* clean Ir(111) surface, band of the rock of CH3 bonded to C (the 3rd highest in wavenumber of 3 such; 4 modes per cell) at the reacting site before the step ZnEt* → Zn* + Et* (earlier: ZnEt2 dissociates at its bond to Et), 1.0 nm² supercell: r2SCAN+rVV10 (remark: such values missed their lab check in r2SCAN+rVV10; noisy force constants) intensity-weighted ⟨ν̃_harm⟩ 940 1/cm, harmonic frequency with H replaced by D 696 1/cm